Computed values

Ge(100)(2×1) with every dimer capped by SH on one atom and H on the other, the SH groups all on the same side of the row, recoil ejection of GeH from the surface, GeH group with 3 Ge–Ge bonds to the solid and its Ge at 2.34 Å below the outermost atom, launched as a whole with 7.901 eV along the outward normal, 1.28 nm² surface cell, T = 0 K, single trajectory by r2SCAN molecular dynamics -> force pulling the GeH back (at 126.38 fs) 0.70 eV/Å, force pulling the GeH back (at 156.99 fs) 0.42 eV/Å, force pulling the GeH back (at 190.96 fs) 0.34 eV/Å, force pulling the GeH back (at 228.43 fs) 0.24 eV/Å